Q: What does r2SCAN+rVV10 with independent particles and G0W0's gap, at 1310 nm give for Pt5Hf4SnS20 [C2/m] (gap: G0W0, wavelength: 1310, thickness: 500)?
A: The n at 1310 nm (for ħω < direct E_g) is 3.06 and the birefringence at 1310 nm (if below the direct band gap) is 0.531.